Simulation summary

Sn2SSe3 (P-3m1) (+1% biaxial strain in the (0001) plane) was studied in PBE+D3(BJ), where its theoretical VBM–CBM gap equals 0.4 eV.

orthorhombic Cd1 S3 Se1 Zn3 (Amm2, no. 38) was studied in r2SCAN, where its bulk elastic modulus equals 69 GPa.

Within PBE, cubic Ga16 Ni7 Tm6 (Fm-3m, no. 225) is found to have a V/N of 16 Å3/atom.

Within optB86b-vdW, tetragonal Hg1 S2 Se2 Si1 Zn1 (P-4, no. 81) (-1.5% (110) biaxial strain) is found to have a harmonic average of the effective mass of holes over crystal directions of 0.559 m0.